{"compound": "InGa2AlAs4", "space_group": "Pm", "method": "DFT (LDA)", "me* [m_0]": 0.04}